Computed values

ScInAlN3 (P3m1), +1% [0001] uniaxial strain
functional: PET-OMat-S (machine-learned potential)
E(ε) − E(0): 1.283 meV/atom
uniaxial stress σ (positive in tension): 3.755 GPa

InGaN2 (R-3m), +2% [0001] uniaxial strain
functional: SevenNet-l3i5 (machine-learned potential)
E(ε) − E(0): 4.126 meV/atom
uniaxial stress σ (positive in tension): 5.812 GPa

wurtzite BN, (10-10)-plane biaxial strain: -2%
functional: PET-OMat-S (machine-learned potential)
E(ε) − E(0): 15.50 meV/atom
avg. in-plane stress (+ = tension): -21.76 GPa

Pt2Al3 (P-3m1), (0001)-plane biaxial strain: +1.5%
functional: MACE-MPA-0 (machine-learned potential)
E(ε) − E(0): 5.659 meV/atom
avg. in-plane stress (+ = tension): 3.674 GPa

fluorite-type CoSi2, -1% [001] uniaxial strain
functional: PET-OMat-S (machine-learned potential)
E(ε) − E(0): 0.728 meV/atom
uniaxial stress σ (positive in tension): -1.901 GPa

kotulskite (PdTe), -2.4% [0001] uniaxial strain
functional: PET-OMat-S (machine-learned potential)
E(ε) − E(0): 3.707 meV/atom
uniaxial stress σ (positive in tension): -2.346 GPa

KF (Fm-3m), +1.5% biaxial strain in the (001) plane
functional: DFT (PBEsol)
E(ε) − E(0): 1.395 meV/atom
avg. in-plane stress (+ = tension): 1.077 GPa

Ca2N (R-3m), (0001)-plane biaxial strain: +1.5%
functional: PET-OMAD-S (machine-learned potential)
E(ε) − E(0): 3.888 meV/atom
avg. in-plane stress (+ = tension): 1.606 GPa

rhombohedral KNbO3 (R3m), -1.5% biaxial strain in the (0001) plane
functional: DFT (PBEsol)
E(ε) − E(0): 5.831 meV/atom
avg. in-plane stress (+ = tension): -4.668 GPa

alpha-quartz SiO2, (0001)-plane biaxial strain: -1%
functional: PET-OMat-S (machine-learned potential)
E(ε) − E(0): 0.797 meV/atom
avg. in-plane stress (+ = tension): -0.981 GPa

KO3Br (R3m), (0001)-plane biaxial strain: +2.4%
functional: DFT (PBEsol)
E(ε) − E(0): 2.432 meV/atom
avg. in-plane stress (+ = tension): 1.020 GPa

delta-HAlO2 (Pmn21), (001)-plane biaxial strain: -1.5%
functional: MACE-MPA-0 (machine-learned potential)
E(ε) − E(0): 4.032 meV/atom
avg. in-plane stress (+ = tension): -6.066 GPa